DFT results

Task: estimate the r2SCAN+rVV10 result for the reaction O-Sb(NMe2)2* + H2O → O-Sb(NMe2)(OH)* + HNMe2 (co-reactant's ligand exchange; following O-H* + Sb(NMe2)3 → O-Sb(NMe2)2* + HNMe2; the grafted Sb is bonded to one O of the surface) on SiO2(101) surface (α-cristobalite) bearing 4.9 OH/nm² as single silanols (lateral cell area of 1.63 nm²) (remark: the saddle covers only a later part of the step).
Answer: R(Sb-O) in the transition-state geometry, new bond 2.24 angstrom, R(H-O) in the transition-state geometry, new bond 1.27 angstrom, R(H-N) in the transition-state geometry, new bond 1.07 angstrom, TS bond length of the shorter of the two O–H bonds that are cleaved 1.13 angstrom, TS bond length of the longer of the two O–H bonds that are cleaved 1.53 angstrom and d(Sb–N) at the TS (bond cleaved) 2.23 angstrom